Computed values

diffusion of the pair of substitutional Cl and a vacancy on Si sites along the (131) twin boundary in C54 TiSi2, with a the shortest axis and c the longest by GGA-PBEsol (remark: not checked against measurements) -> segregation energy of the defect from the TiSi2 lattice interior (negative = trapped at the boundary) -1.39 eV
diffusion of the pair of substitutional Sb and a vacancy on Si sites along the coherent interface of C54 TiSi2(001) with O-terminated α-quartz SiO2(0001), coincidence cell of 1:1 surface cells, in-plane misorientation 0.1°, SiO2 slab strained by -2.9% and -3.4%, a axis shortest and c axis longest by RPBE (remark: the same calculation in r2SCAN missed its lab check; an idealized interface) -> segregation energy of the defect from the TiSi2 lattice interior (negative = trapped at the boundary) -2.71 eV